Simulation summary

Within BEEF-vdW on rev-vdW-DF2 geometries, an ordered monolayer of the alkene C20H40 (Si-H* + R-CH=CH2 → Si-CH2CH2R*, R = octadecyl) on H-terminated Si(110) (one H per surface Si atom) (remark: this kind of calculation missed its lab check) is found to have a most favorable packing density by energy per molecule (3.19 or 4.79) of 3.19 molecules/nm².

Within BEEF-vdW on rev-vdW-DF2 geometries, an ordered monolayer of the amine C18H39N (R-NH2 → RNH2*, R = octadecyl) on bare GaN(101̄0) surface (remark: this kind of calculation missed its lab check; at one density or more, protons moved, so the layer isn't quite the equation's product) is found to have a coverage Γ of lowest E per molecule (tested at 2.43, 3.04 and 4.06) of 3.04 molecules/nm².

Within BEEF-vdW on rev-vdW-DF2 geometries, an ordered monolayer of the phosphonic acid C2H7O3P (R-PO(OH)2 → RPO3H* + H*, R = ethyl, H* on a surface anion) on unpassivated (101̄0) face of wurtzite ZnO (remark: this kind of calculation missed its lab check; at one density or more, a proton has passed between the heads, so the equation gives their average form; at one density or more, protons moved, so the layer isn't quite the equation's product) is found to have a coverage Γ of lowest E per molecule (tested at 2.39, 2.98 and 3.98) of 2.39 molecules/nm².

An ordered monolayer of the thiol C6HF5S (R-SH → RS* + ½ H2, R = pentafluorophenyl) on bare RuAl(110) surface was studied in r²SCAN+rVV10 on rev-vdW-DF2 geometries (remark: this kind of calculation missed its lab check; r2SCAN+rVV10's magnetism here may be an artefact; at one density or more, a packing with broken molecules is lower, so the layer may not last), where its coverage Γ of lowest E per molecule (tested at 2.66, 3.19 and 3.99) equals 2.66 molecules/nm².

Within r²SCAN+rVV10 on rev-vdW-DF2 geometries, an ordered monolayer of the phosphonic acid C11H25O4P (R-PO(OH)2 → RPO3H* + ½ H2, R = 11-hydroxyundecyl) on bare (111)-oriented iridium surface (remark: this kind of calculation missed its lab check) is found to have a coverage Γ of lowest E per molecule (tested at 3.93, 4.49 and 5.24) of 3.93 molecules/nm².

An ordered monolayer of the thiol C11H24OS (R-SH → RS* + ½ H2, R = 11-hydroxyundecyl) on bare (111)-oriented platinum surface was studied in BEEF-vdW on rev-vdW-DF2 geometries (remark: this kind of calculation missed its lab check), where its coverage Γ of lowest E per molecule (tested at 3.75, 4.28 and 5) equals 3.75 molecules/nm².

An ordered monolayer of the phosphonic acid C6H6F9O3P (R-PO(OH)2 → RPO3H* + ½ H2, R = 1H,1H,2H,2H-perfluorohexyl) on bare (111)-oriented silver surface was studied in r²SCAN+rVV10 on rev-vdW-DF2 geometries (remark: this kind of calculation missed its lab check), where its coverage Γ of lowest E per molecule (tested at 2.32, 2.78 and 3.47) equals 3.47 molecules/nm².

An ordered monolayer of the carboxylic acid C13H10O2 (R-COOH → RCOO* + H*, R = biphenyl-4-yl, H* on a surface anion) on clean rutile SnO₂(110) was studied in rev-vdW-DF2 (remark: this kind of calculation missed its lab check; sensitive to the slab's thickness; at one density or more, not every molecule is bonded to the surface; at one density or more, protons moved, so the layer isn't quite the equation's product), where its coverage Γ of lowest E per molecule (tested at 2.33, 3.11 and 4.66) equals 2.33 molecules/nm².

An ordered monolayer of the phosphonic acid C6H6F9O3P (R-PO(OH)2 → RPO3H* + H*, R = 1H,1H,2H,2H-perfluorohexyl, H* on a surface anion) on clean rutile TiO₂(110) was studied in BEEF-vdW on rev-vdW-DF2 geometries (remark: this kind of calculation missed its lab check; sensitive to the slab's thickness; at one density or more, protons moved, so the layer isn't quite the equation's product), where its coverage Γ of lowest E per molecule (tested at 2.09, 2.61 and 3.49) equals 2.09 molecules/nm².

An ordered monolayer of the phosphonic acid C6H7O3P (R-PO(OH)2 → RPO3H* + ½ H2, R = phenyl) on bare (110)-oriented niobium surface was studied in r²SCAN+rVV10 on rev-vdW-DF2 geometries (remark: this kind of calculation missed its lab check; at one density or more, a packing that reacted further is lower, so the layer may not last; at one density or more, a ring has leant over, and binds through its carbons; at one density or more, a proton has passed between the heads, so the equation gives their average form), where its coverage Γ of lowest E per molecule (tested at 3.72, 4.34 and 5.21) equals 3.72 molecules/nm².

Within r²SCAN+rVV10 on rev-vdW-DF2 geometries, an ordered monolayer of the phosphonic acid C11H26NO3P (R-PO(OH)2 → RPO3H* + ½ H2, R = 11-aminoundecyl) on bare (111)-oriented aluminum surface (remark: this kind of calculation missed its lab check) is found to have a coverage Γ of lowest E per molecule (tested at 3.63, 4.15 and 4.84) of 4.84 molecules/nm².

Within BEEF-vdW on rev-vdW-DF2 geometries, an ordered monolayer of the amine C4H11N (R-NH2 → RNH2*, R = butyl) on bare CoSi2(111), ending in a Si-Co-Si trilayer (remark: this kind of calculation missed its lab check; at one density or more, not every molecule is bonded to the surface) is found to have a coverage Γ of lowest E per molecule (tested at 3.28, 4.1 and 5.47) of 3.28 molecules/nm².

An ordered monolayer of the amine C4H11N (R-NH2 → RNH2*, R = butyl) on bare RuO₂(110) surface was studied in rev-vdW-DF2 (remark: this kind of calculation missed its lab check; r2SCAN+rVV10's magnetism here may be an artefact; at one density or more, without spin, though the layer may be magnetic), where its coverage Γ of lowest E per molecule (tested at 2.55, 3.4 and 5.1) equals 2.55 molecules/nm².

Within rev-vdW-DF2, an ordered monolayer of the amine C12H27N (R-NH2 → RNH2*, R = dodecyl) on bare (111)-oriented palladium surface (remark: this kind of calculation missed its lab check; r2SCAN+rVV10's magnetism here may be an artefact) is found to have a coverage Γ of lowest E per molecule (tested at 3.81, 4.36 and 5.09) of 3.81 molecules/nm².

An ordered monolayer of the silanetriol C11H26O4Si (O-H* + R-Si(OH)3 → O-Si(OH)2R* + H2O, R = 11-hydroxyundecyl) on 4H-SiC(0001):OH, with a 1:1 ratio of OH to top-layer Si atoms was studied in rev-vdW-DF2 (remark: this kind of calculation missed its lab check; on the hexagonally stacked one of this polytype's two terraces; the silanes aren't cross-linked), where its coverage Γ of lowest E per molecule (tested at 3.49, 4.07 and 4.88) equals 4.07 molecules/nm².

Within r²SCAN+rVV10 on rev-vdW-DF2 geometries, an ordered monolayer of the carboxylic acid C5H10O2 (R-COOH → RCOO* + ½ H2, R = butyl) on bare Mo₂N(001) in its β phase (remark: this kind of calculation missed its lab check; r2SCAN+rVV10's magnetism here may be an artefact) is found to have a most favorable packing density by energy per molecule (3.69 or 5.54) of 3.69 molecules/nm².

Within rev-vdW-DF2, an ordered monolayer of C6H6O (R-OH → RO* + ½ H2, R = phenyl) on bare (111)-oriented gold surface (remark: this kind of calculation missed its lab check; without the herringbone reconstruction) is found to have a coverage Γ of lowest E per molecule (tested at 3.43, 3.92 and 4.58) of 3.43 molecules/nm².

Within r²SCAN+rVV10 on rev-vdW-DF2 geometries, an ordered monolayer of the phosphonic acid C10H6F17O3P (R-PO(OH)2 → RPO3H* + ½ H2, R = 1H,1H,2H,2H-perfluorodecyl) on bare (110)-oriented copper surface (remark: this kind of calculation missed its lab check) is found to have a coverage Γ of lowest E per molecule (tested at 2.79, 3.19 and 3.72) of 3.72 molecules/nm².